Computed values

| Crystal | Space group | System | Functional | Remark | Result |
|---|---|---|---|---|---|
| Ta2Mo | I4/mmm | neutral Ta-on-Mo antisite, 27-atom cell | r2SCAN meta-GGA | - | density of states within about 0.4 eV of the Fermi level 0.947 states/eV per atom |
| W3Se4STe | P1 | - | vdW-DF3-opt2 | doubtful: it includes the strain energy of another functional's geometry | energy of mixing from W3S5Te and W3Se5Te in the Cm structure 1.997 meV/atom |
| SrLiAgAlSe4 | C2 | - | HSE06 hybrid DFT | - | theoretical band gap 0.00 eV |
| Sc4CuC2Sb | P-6m2 | - | DFT (PBEsol) | - | density of states within about 0.4 eV of the Fermi level 0.480 states/eV per atom |
| Co6HfZr2Si6 | Fmmm | - | r2SCAN meta-GGA | - | formation energy -0.74 eV/atom |
| Sr2GeO4 | Ama2 | Sr-site Y (15-fold site), substituted fraction x = 1/8 | HSE06 hybrid DFT | - | lattice constant a 8.294 Å; lattice constant b 9.146 Å; lattice constant c 5.839 Å; mean distance from the doped site to its nearest neighbour 2.210 Å; change in volume per atom 1.343 % |
| Nb3Mo5 | Im-3m | neutral Nb vacancy, niobium-rich, 32 atoms/cell | DFT (PBEsol) | - | formation energy 4.62 eV |
| NbPt12Al3 | P4/mmm | neutral Al vacancy (site 2 of 2), 32-atom cell, μi = μi(pure element) | r2SCAN-L | doubtful: it includes the strain energy of another functional's geometry | formation energy 2.93 eV |
| ZrCuGa | Imm2 | neutral Zr vacancy (site 2 of 2), 24-site supercell | HSE06 hybrid DFT | - | density of states within about 0.4 eV of the Fermi level 0.518 states/eV per atom |
| ScPtPdIn | F-43m | (110) surface plane, slab thickness = 4.6 Å | r2SCAN meta-GGA | doubtful | density of states within about 0.2 eV of the Fermi level 0.538 states/eV per atom |
| SrPtAs | I41md | (110) surface, 13.6 Å film | r2SCAN+rVV10+SOC | - | work function 3.61 eV |
| Ir5CoAl4 | - | thin (110)-oriented layer, approx. thickness 8 Å, Ni instead of the outermost Co | HISS | - | theoretical band gap 0.00 eV |
| Sr2AuIn3 | Cm | neutral Au vacancy, 24-atom cell | r2SCAN+D3(BJ)-ATM | - | density of states within about 0.4 eV of the Fermi level 0.436 states/eV per atom |
| BaAu2Sn | P63/mmc | - | r2SCAN meta-GGA | - | density of states within about 0.4 eV of the Fermi level 0.455 states/eV per atom |
| LaZnGe2 | Cmcm | - | MS-B86bl | doubtful: it includes the strain energy of another functional's geometry | formation energy -0.59 eV/atom |
| ScPd4As2 | P42/mnm | (001) surface plane, slab thickness = 4.0 Å | r2SCAN meta-GGA | - | work function 4.78 eV |